First-principles data

Crystal  Case  Method  Remark  Result
the reaction Si(CH3)2(CHCH2)* → Si(CH3)2* + CH2CH* on Al-terminated θ-CuAl2(001)  -  rev-vdW-DF2  this method missed its lab check  activation barrier from the adsorbed reactant 0.79 eV
Zr(NEtMe)4 adsorbed on amorphous InGaZnO4 with 6.9 OH per nm²  adsorbed as the whole molecule, 0.43 per square nanometre  HSE06-D3//r²SCAN+rVV10  not checked against measurements; one small patch, and a learned potential made the glass; the surface is metastable, as it has a lower form; at best metastable, as a reacted form is lower in r2SCAN+rVV10  adsorption energy (negative if bound) -2.22 eV